HSE06 ΔSCF gives an In atom (bonded to 5 O at 2.03 to 2.26 Å; 3.2 Å from the defect's centre; 0.2 Å into the amorphous InGaZnO4 from the interface) at an O vacancy (charge +2; 1.9 Å into the amorphous HfO2 from the interface) in a stack of amorphous HfO2 on amorphous InGaZnO4 (remark: atoms' shifts narrowly missed their lab check; one small model of the interface; includes a wider rearrangement of the stack; atoms move off their sites; the defect has rebonded away from its first site) a core-level shift (CLS) of In 3d from its mean binding energy inside the pristine (defect-free) amorphous InGaZnO<sub>4</sub> of 0.31 eV.
r2SCAN ΔSCF on HSE06 geometries gives an In atom (bonded to 2 O at 2.14 to 2.21 Å and 2 As at 2.57 to 2.61 Å; 3.1 Å from the defect's centre; 0.6 Å into the In0.5Ga0.5As from the interface) at an O vacancy (charge 0; at the interface) in a stack of Al2O3 on cation-terminated In0.5Ga0.5As(001) (remark: atoms' shifts narrowly missed their lab check; one small model of the interface; the alloy is an ordered stand-in; includes a wider rearrangement of the stack; its carriers may lie in a trap of the stack's own; atoms move off their sites) an In 3d binding energy shift referenced to the average in the interior of defect-free In<sub>0.5</sub>Ga<sub>0.5</sub>As of 0.51 eV.